When the (0001) surface of InC in P63/mmc (12.5 Å film) is calculated with DFT (PBEsol), the D(E) averaged from about 0.2 eV below to about 0.2 eV above EF is 0.345 states/eV per atom.
When a (11-20)-oriented surface of TiNb2MoN4 in No. 187 (thickness t = 5.8 Å) is calculated with DFT (PBE), the D(E) averaged from about 0.2 eV below to about 0.2 eV above EF is 0.693 states/eV per atom.
When an As dopant on a Te site in pyrite-type rhodium ditelluride (1 out of 16) is calculated with DFT (PBEsol), the D(E) averaged from about 0.4 eV below to about 0.4 eV above EF is 0.602 states/eV per atom.
We ran HSEsol on a (11-20)-oriented surface of ordered HgS0.5Se0.5 in No. 156 (thickness t = 6.5 Å) and found that its CBM depth below vacuum is 4.46 eV.
We ran PW91 on a (10-10)-oriented surface of epsilon-tantalum nitride in No. 189 (thickness t = 6.0 Å) and found that its D(E) averaged from about 0.2 eV below to about 0.2 eV above EF is 0.469 states/eV per atom.
When a (111) thin film of NbZn3 (approximately 9 Å thick) is calculated with DFT (PBEsol), the computed E_gap is 0.00 eV.
When a neutral S-on-W antisite in a sheet of WS2 (36-atom cell, S-rich) is calculated with DFT-LDA (remark: doubtful: it includes the strain energy of another functional's geometry), the E_f is 2.68 eV.
We ran DFT-LDA on LiAg2 in No. 10 and found that its closest atom–atom distance is 2.643 Å.
When a neutral Ge antisite on the Ti site in TiVGe2Si2 in No. 22 (36-atom supercell) is calculated with r²SCAN+rVV10+SOC, the D(E) averaged from about 0.4 eV below to about 0.4 eV above EF is 0.397 states/eV per atom.
When ScTaO4 (scandium tantalate) in No. 36 is calculated with rSCAN, the computed E_gap is 4.10 eV.
When LiLaGa6 in No. 123 is calculated with r2SCAN meta-GGA, the D(E) averaged from about 0.4 eV below to about 0.4 eV above EF is 0.378 states/eV per atom.
When the (110) surface of Mo2Co2Ni in I4/mmm (7.4 Å film) is calculated with r2SCAN meta-GGA, the computed E_gap is 0.00 eV.
We ran DFT (PBEsol) on a (11-20)-oriented surface of Au2In3Sn in No. 160 (thickness t = 7.0 Å) (remark: doubtful) and found that its D(E) averaged from about 0.2 eV below to about 0.2 eV above EF is 0.477 states/eV per atom.
When a two-dimensional structure of ordered InSe0.5S0.5 in No. 160 (3-layer-thick film) is calculated with HSE06@PBE (remark: doubtful), the ionization energy is 5.83 eV.
We ran SCAN on a (001)-oriented surface of In (indium) in No. 64 (thickness t = 12.6 Å) (remark: doubtful: it includes the strain energy of another functional's geometry) and found that its surface energy per unit area is 0.53 J m⁻². Experimentally, In (I4/mmm) has a mean surface energy of 0.63 J/m² (generally measured just below the melting point).
When a (110)-oriented surface of L10 NiCu in No. 123 (thickness t = 3.5 Å) is calculated with WC, the D(E) averaged from about 0.2 eV below to about 0.2 eV above EF is 1.772 states/eV per atom, the electron spin polarization in an energy window around EF is -74.71 % and the maximum local spin moment is 0.536 μ_B.
We ran r2SCAN meta-GGA on C substituting for N (next to 1 Nb and 1 Ta) in Ta3NbN4O4 in Cm (8.33% C) and found that its cell spin magnetic moment is 1 μ_B and its maximum local spin moment is 0.304 μ_B.
We ran HSE06@PBE on a (100) film of Ga2O3 (about 12 Å thick) and found that its CBM depth below vacuum is 4.42 eV.
When a (0001)-oriented surface of W4Cr in No. 166 (thickness t = 13.5 Å) is calculated with DFT (PBE), the D(E) averaged from about 0.2 eV below to about 0.2 eV above EF is 0.710 states/eV per atom.
When a two-dimensional structure of TaSnTe4 in No. 10 (2-layer-thick film) is calculated with DFT (PBEsol), the D(E) averaged from about 0.2 eV below to about 0.2 eV above EF is 0.351 states/eV per atom.
When a neutral B vacancy (site 1 of 2) in ReRuB4 in No. 187 (24-atom supercell) is calculated with r²SCAN+rVV10, the D(E) averaged from about 0.4 eV below to about 0.4 eV above EF is 0.267 states/eV per atom.
When P substituting for S (2-fold site) in Sb2S3 in Pnma (4.17% P) is calculated with PBE+D3(BJ), the cell spin magnetic moment is 0.998 μ_B and the maximum local spin moment is 0.221 μ_B.
We ran DFT (PBEsol) on a neutral Al vacancy (10-fold site) in La3Al11 in No. 12 (28-atom host supercell, La-rich regime) and found that its E_f is 0.63 eV.
When a C dopant on a N site (site 3 of 4) in Al2Sc5N7 in No. 119 (14.3% C substitution) is calculated with DFT (PBEsol), the cell spin magnetic moment is 0.959 μ_B and the maximum local spin moment is 0.361 μ_B.
We ran MACE-MPA-0 (machine-learned potential) on ordered Hf0.5Zr0.5O2 in No. 88 and found that its formation enthalpy is -3.59 eV/atom.
When the (100) surface of W2Mo3 in C2/m (12.9 Å film) is calculated with r2SCAN meta-GGA, the D(E) averaged from about 0.2 eV below to about 0.2 eV above EF is 0.691 states/eV per atom.
When ordered Sr0.5Ca0.5Mg2 in No. 186 is calculated with PET-MAD-S 1.6 (machine-learned potential), the formation enthalpy is -0.13 eV/atom.
We ran HSE06@PBE on a two-dimensional structure of Bi2Te3 (bismuth telluride) in No. 166 (2-layer-thick film) and found that its CBM depth below vacuum is 4.24 eV. When Bi2Te3 (R-3m) is measured, the electron affinity is 5.2 eV.
We ran PET-OMAD-S (machine-learned potential) on Sn2AsBr in No. 31 (remark: doubtful: it includes the strain energy of another functional's geometry) and found that its formation enthalpy is -0.34 eV/atom.
We ran DFT (PBE) on the (110) surface of HgLi3 in Fm-3m (6.9 Å film) and found that its D(E) averaged from about 0.2 eV below to about 0.2 eV above EF is 0.553 states/eV per atom.
When ferroelectric sodium nitrite is calculated with DFT (PBE), the computed minimum direct energy gap is 2.569 eV. Experiment gives it an optical gap of 3.14 eV (293 K).
When BaSrTiVO6 in No. 47 is calculated with PET-OMat-S (machine-learned potential) (remark: doubtful: the cell and its end members may not have kept one structure), the excess enthalpy over a mechanical mixture of P4/mmm Sr2TiVO6 and P4/mmm Ba2TiVO6 is 4.638 meV atom⁻¹.